Task: estimate the RPBE ΔSCF on r²SCAN+rVV10 geometries result for a surface Ta atom (bonded to 5 N, and to O of the adsorbate; 0.5 Å below the adsorbate-free surface's top heavy atom; one of 2 alike) beside reacted H2O2 (split into 2 × OH (on Ta)) on uncovered, distorted (100) face of TaN in its cubic phase (areal coverage of 0.65 per square nanometer) (remark: its lab check passed, but had no case like this; the thin slab distorts; the surface is metastable, as it has a lower form; the slab is probably too thin, so it may be 0.4 eV off; its calibration, in a metal, may not carry over; other products may be lower).
Answer: Ta 4f7/2 core-level binding energy relative to EF (calibrated against one experimental peak) 24.00 eV

Q: What does RPBE ΔSCF on r²SCAN+rVV10 geometries give for a surface Ta atom (bonded to H and 10 Ta, and to S of the adsorbate; 0.1 Å above the adsorbate-free surface's top heavy atom) beside reacted EtSH (split into C2H5S (on Ta) and H (on Ta)) on bare Ta(110) (coverage 0.81 per nm²) (remark: its lab check passed, but had no case like this; other products may be lower)?
A: The Ta 4f7/2 core-level binding energy relative to EF (calibrated against one experimental peak) is 22.18 eV and the ΔEB(Ta 4f7/2) relative to the substrate line is 0.61 eV.

Q: What does r²SCAN ΔSCF on r²SCAN+rVV10 geometries give for a Ta atom (bonded to 5 N, and to 2 Ir of the surface) of intact adsorbed Ta(NMe2)5 on clean Ir(111) (areal coverage of 0.98 per square nanometer) (remark: its lab check passed, but had no case like this; partly dissociated, with a bond stretched by over 18%; its calibration, in a metal, may not carry over; less sure for a transition metal in a compound)?
A: The Ta 4f7/2 core-level binding energy relative to EF (calibrated against one experimental peak) is 24.40 eV.

Task: estimate the RPBE ΔSCF on r²SCAN+rVV10 geometries result for a Ta atom (in C8H24N4Ta; bonded to 4 N, and to 3 Ru of the surface) of the adsorbed product of the step Ta(NMe2)5 → Ta(NMe2)4* + NMe2* on clean Ru(0001) (areal coverage of 0.99 per square nanometer) (remark: its lab check passed, but had no case like this; its calibration, in a metal, may not carry over; the product may have lower forms; less sure for a transition metal in a compound).
Answer: Ta 4f7/2 core-level binding energy relative to EF (calibrated against one experimental peak) 23.76 eV

Q: What does r²SCAN ΔSCF on r²SCAN+rVV10 geometries give for a Ta atom (bonded to 5 F, and to O of the surface) of intact adsorbed TaF5 on (101) face of alpha-cristobalite SiO₂ carrying 4.9 hydroxyls per square nanometre as single silanols (areal coverage of 0.61 per square nanometer) (remark: its lab check passed, but had no case like this; its calibration, in a metal, may not carry over; less sure, as electrons probably drifted into a level that the hole pulls down; less sure for a transition metal in a compound)?
A: The binding energy Eb of the tantalum 4f7/2 level with respect to the vacuum level of the surface without adsorbates (calibrated to one measured line) is 34.66 eV.

Q: What does r²SCAN ΔSCF on r²SCAN+rVV10 geometries give for a Ta atom (bonded to 5 Cl, and to 3 Rh of the surface) of intact adsorbed TaCl5 on clean Rh(111) (areal coverage of 1.01 per square nanometer) (remark: its lab check passed, but had no case like this; its calibration, in a metal, may not carry over; less sure for a transition metal in a compound)?
A: The Ta 4f7/2 core-level binding energy relative to EF (calibrated against one experimental peak) is 24.35 eV.

Q: What does r²SCAN ΔSCF on r²SCAN+rVV10 geometries give for a Ta atom (in C8H24N4Ta; bonded to 4 N, and to O of the surface) of the adsorbed product of the step O-H* + Ta(NMe2)5 → O-Ta(NMe2)4* + HNMe2 on hydroxylated α-Al₂O₃(0001) surface with 15.3 bridging OH groups per nm² (areal coverage of 0.73 per square nanometer) (remark: its lab check passed, but had no case like this; its calibration, in a metal, may not carry over; the product may have lower forms; less sure for a transition metal in a compound)?
A: The binding energy Eb of the tantalum 4f7/2 level with respect to the vacuum level of the surface without adsorbates (calibrated to one measured line) is 28.93 eV.

Q: What does RPBE ΔSCF on r²SCAN+rVV10 geometries give for a Ta atom (bonded to 5 Cl, and to 2 Cu of the surface) of intact adsorbed TaCl5 on clean Cu(111) (areal coverage of 1.14 per square nanometer) (remark: its lab check passed, but had no case like this; its calibration, in a metal, may not carry over; less sure for a transition metal in a compound)?
A: The Ta 4f7/2 core-level binding energy relative to EF (calibrated against one experimental peak) is 24.41 eV.

Task: estimate the r²SCAN ΔSCF on r²SCAN+rVV10 geometries result for a Ta atom (in Cl4Ta; bonded to 4 Cl, and to Si of the surface) of reacted TaCl5 (split into Cl4Ta (on Si) and Cl (on Si)) on clean Si(100)-p(2×2) surface with asymmetric dimers (areal coverage of 0.85 per square nanometer) (remark: its lab check passed, but had no case like this; its calibration, in a metal, may not carry over; other products may be lower; less sure, as electrons probably drifted into a level that the hole pulls down; less sure for a transition metal in a compound).
Answer: binding energy Eb of the tantalum 4f7/2 level with respect to the vacuum level of the surface without adsorbates (calibrated to one measured line) 30.19 eV

Q: What does r²SCAN ΔSCF on r²SCAN+rVV10 geometries give for a Ta atom (bonded to 5 I) of gaseous tantalum pentaiodide (TaI5) (free gas-phase molecule) (remark: its lab check passed, but lacked some of these elements; its calibration, in a metal, may not carry over; less sure for a transition metal in a compound)?
A: The Ta 4f7/2 XPS binding energy on the vacuum scale with single-line experimental calibration is 32.25 eV.

Task: estimate the PBEsol ΔSCF on r²SCAN+rVV10 geometries result for a Ta atom (in C10H30N5Ta; bonded to 5 N, and to O of the surface) of reacted Ta(NMe2)5 (split into C8H24N4Ta (on Ga and O) and C2H6N (on Ga)) on InGaZnO₄ (amorphous, bare surface) (areal coverage of 0.86 per square nanometer) (remark: its lab check passed, but had no case like this; one small patch, and a learned potential made the glass; its calibration, in a metal, may not carry over; other products may be lower; less sure for a transition metal in a compound).
Answer: binding energy Eb of the tantalum 4f7/2 level with respect to the vacuum level of the surface without adsorbates (calibrated to one measured line) 30.27 eV

Q: What does PBEsol ΔSCF on r²SCAN+rVV10 geometries give for a Ta atom (bonded to 5 N) of intact adsorbed Ta(NMe2)5 on CoSi₂(111) (bare, Si-Co-Si termination) (areal coverage of 0.91 per square nanometer) (remark: its lab check passed, but had no case like this; its calibration, in a metal, may not carry over; at best metastable, as a reacted form is lower; less sure for a transition metal in a compound)?
A: The Ta 4f7/2 core-level binding energy relative to EF (calibrated against one experimental peak) is 24.45 eV.

Task: estimate the HSE06 ΔSCF on r²SCAN+rVV10 geometries result for a Ta atom (in Cl4H5HfN3Ta; bonded to 2 N and 4 Cl) of the adsorbed product of the step Hf-N-H* + TaCl5 → Hf-N-TaCl4* + HCl (earlier: HfCl4 binds at N-H and loses Cl as HCl, then NH3 replaces the grafted group's Cl with NH2, releasing HCl (three times)) on β-Si3N4(0001) with 6.0 NH2 and 6.0 NH per nm² (coverage 0.67 per nm²) (remark: its lab check passed, but had no case like this; its calibration, in a metal, may not carry over; the product may have lower forms; less sure for a transition metal in a compound).
Answer: binding energy Eb of the tantalum 4f7/2 level with respect to the vacuum level of the surface without adsorbates (calibrated to one measured line) 29.42 eV